Simulation summary

the gas-phase ion-pair formation e⁻ + CoCp(PMe3) → CoCp⁻ + PMe3⁺ + e⁻
functional: r²SCAN-D4//ωB97X-D3(BJ)
remark: not checked against measurements; a structure keeps a stray imaginary mode
thermochemical threshold at 0 K: 8.82 eV

gas-phase dissociative electron attachment e⁻ + Si(OH)(OEt)2 → Si(OEt)2⁻ + OH
functional: CCSD(T)//ωB97X-D3(BJ)
remark: not checked against measurements
thermochemical threshold at 0 K: 3.57 eV

gas-phase dissociative electron attachment e⁻ + BMe2(Me-amd) → BMe2⁻ + Me-amd, Me-amd: N,N'-dimethylacetamidinato
functional: ωB97M-V//ωB97X-D3(BJ)
remark: not checked against measurements
thermochemical threshold at 0 K: 5.10 eV

gas-phase dissociative attachment (e + W(PF3)4 → PF3 + W(PF3)3⁻)
functional: r²SCAN-D4//ωB97X-D3(BJ)
remark: not checked against measurements
thermochemical threshold at 0 K: -0.41 eV

gas-phase dissociative ionization e⁻ + Ru(CO)2(tBu-dad) → Ru(CO)(tBu-dad)⁺ (rearranged) + CO + 2 e⁻, tBu-dad: 1,4-di-tert-butyl-1,4-diazabutadiene
functional: ωB97M-V//ωB97X-D3(BJ)
remark: not checked against measurements; far from the other functionals; a ground state's spin is unsure
thermochemical threshold at 0 K: 7.55 eV

gas-phase ion-pair formation e⁻ + VPhCl3 → VPhCl2⁺ (rearranged) + Cl⁻ + e⁻
functional: r²SCAN-D4//ωB97X-D3(BJ)
remark: not checked against measurements
thermochemical threshold at 0 K: 7.72 eV

the gas-phase dissociative ionization e⁻ + Zr(NH2)(NMe2) → Zr(NH2) + NMe2⁺ (rearranged) + 2 e⁻
functional: ωB97M-V//ωB97X-D3(BJ)
remark: not checked against measurements; a ground state's spin is unsure; spin-contaminated
thermochemical threshold at 0 K: 9.47 eV

the gas-phase dissociative electron attachment e⁻ + W(CO)4(py) → W(CO)4⁻ + pyridine, py: pyridine
functional: B2GP-PLYP-D3(BJ)//ωB97X-D3(BJ)
remark: not checked against measurements
thermochemical threshold at 0 K: -0.03 eV

gas-phase dissociative electron attachment e⁻ + SnMe3Et → SnMe3 + C2H5⁻
functional: CCSD(T)//ωB97X-D3(BJ)
remark: not checked against measurements
thermochemical threshold at 0 K: 3.08 eV

gas-phase dissociative ionization e⁻ + MgCpCl → MgCp⁺ + Cl + 2 e⁻
functional: PBE0-D3(BJ)//ωB97X-D3(BJ)
remark: not checked against measurements
thermochemical threshold at 0 K: 11.40 eV

gas-phase dissociative electron attachment e⁻ + SnH2(NMe2)2 → SnH2(NMe2)⁻ + NMe2
functional: CCSD(T)//ωB97X-D3(BJ)
remark: not checked against measurements
thermochemical threshold at 0 K: 0.67 eV

gas-phase dissociative ionization e⁻ + SiF(NMe2) → SiF + NMe2⁺ (rearranged) + 2 e⁻
functional: ωB97M-V//ωB97X-D3(BJ)
remark: not checked against measurements
thermochemical threshold at 0 K: 9.97 eV

the gas-phase dissociative electron attachment e⁻ + CoCp(C2Me2) → CoCp⁻ + MeC≡CMe, C2Me2: 2-butyne
functional: B2GP-PLYP-D3(BJ)//ωB97X-D3(BJ)
remark: not checked against measurements; a ground state's spin is unsure; spin-contaminated; a structure keeps a stray imaginary mode
thermochemical threshold at 0 K: 0.82 eV

gas-phase dissociative ionization e⁻ + V(OH)(OEt)3 → V(OH)(OEt)2 + OEt⁺ (rearranged) + 2 e⁻
functional: PBE0-D3(BJ)//ωB97X-D3(BJ)
remark: not checked against measurements
thermochemical threshold at 0 K: 9.71 eV

gas-phase dissociative electron attachment e⁻ + GeMe2(iPr) → GeMe(iPr) + CH3⁻
functional: CCSD(T)//ωB97X-D3(BJ)
remark: not checked against measurements
thermochemical threshold at 0 K: 2.05 eV

gas-phase dissociative electron attachment e⁻ + Sn(OH)(iPr-amd) → Sn(iPr-amd) + OH⁻, iPr-amd: N,N'-diisopropylacetamidinato
functional: PBE0-D3(BJ)//ωB97X-D3(BJ)
remark: not checked against measurements
thermochemical threshold at 0 K: 2.20 eV

the gas-phase dissociative electron attachment e⁻ + ScCl3(py) → ScCl2(py)⁻ + Cl, py: pyridine
functional: B2GP-PLYP-D3(BJ)//ωB97X-D3(BJ)
remark: not checked against measurements; a ground state's spin is unsure
thermochemical threshold at 0 K: 4.22 eV

the gas-phase dissociative ionization e⁻ + BH(iPr)2 → BH(iPr)⁺ (rearranged) + iPr + 2 e⁻
functional: B2GP-PLYP-D3(BJ)//ωB97X-D3(BJ)
remark: not checked against measurements
thermochemical threshold at 0 K: 10.67 eV

gas-phase ion-pair formation e⁻ + CoCp(CO)(py) → CoCp(py)⁻ + CO⁺ + e⁻, py: pyridine
functional: r²SCAN-D4//ωB97X-D3(BJ)
remark: not checked against measurements; the double hybrid and the other functionals disagree; a ground state's spin is unsure
thermochemical threshold at 0 K: 14.62 eV

the gas-phase dissociative electron attachment e⁻ + S(NHMe)(NEtMe) → S(NEtMe)⁻ + NHMe
functional: CCSD(T)//ωB97X-D3(BJ)
remark: not checked against measurements
thermochemical threshold at 0 K: 0.98 eV

the gas-phase ion-pair formation e⁻ + SnMe3(NMe2) → SnMe2(NMe2)⁺ + CH3⁻ + e⁻
functional: CCSD(T)//ωB97X-D3(BJ)
remark: not checked against measurements
thermochemical threshold at 0 K: 8.76 eV

gas-phase dissociative electron attachment e⁻ + Sb(OH)(OiPr)2 → Sb(OiPr)2⁻ + OH
functional: PBE0-D3(BJ)//ωB97X-D3(BJ)
remark: not checked against measurements
thermochemical threshold at 0 K: 2.50 eV

gas-phase dissociative ionization e⁻ + InMe3(OMe2) → InMe2(OMe2) + CH3⁺ + 2 e⁻
functional: CCSD(T)//ωB97X-D3(BJ)
remark: not checked against measurements
thermochemical threshold at 0 K: 12.65 eV

gas-phase dissociative ionization e⁻ + Zr(NMe2)3(O2CH) → Zr(NMe2)2(O2CH) + NMe2⁺ (rearranged) + 2 e⁻
functional: B2GP-PLYP-D3(BJ)//ωB97X-D3(BJ)
remark: not checked against measurements
thermochemical threshold at 0 K: 9.66 eV